{"formula": "NbPd", "sg": "P2/m", "xc": "MACE-MPA-0 (machine-learned potential)", "volume [Å³ per atom]": 16.3}
{"formula": "RuAl2", "sg": "I4/mmm", "case": "ε_biax = -0.75% in the (100) plane", "xc": "SG4", "volume [Å³ per atom]": 13.5}